DFT results

DD-RSH-CAM predicts that a neutral S-site vacancy (site 1 of 7) in Hf3S7SeZr (Pm, #6) (24-atom simulation cell) has a highest spin moment of any atom of 0.031 μ_B. PBEsol gives Cd2Hg3Se2TeS2 (Pm) a ρ of 6.889 g cm⁻³, a mean nearest-neighbour (NN) spacing of 2.595 Å, an a-axis lattice constant of 7.472 Å, a b-axis lattice constant of 4.308 Å, a length of lattice vector c of 17.79 Å and a ∠(a, c) of the conventional cell of 98.01 °. HSE06 gives a (100)-oriented surface of AgI2Rb (I-4m2, #119) (thickness t = 4.5 Å) a theoretical direct gap Eg,dir of 3.534 eV. r2SCAN gives GaInO6Sc2 (R-3, #148) a theoretical band-gap energy of 4.10 eV.